crystal	space group	system	functional	remark	a_iso(¹¹⁹Sn) [MHz]	anisotropic part (A∥ − a)/2 of the ¹¹⁹Sn hyperfine interaction [MHz]
rutile SnO2	P42/mnm	In on Sn's site, charge 0, spin 1/2, about Cs symmetry, nucleus: Sn with 6 O at 1.99 to 2.15 Å, 2.15 Å from the atom with the most spin	r2SCAN on HSE06 geometries	the isotropic part lacks core polarization	130	4.11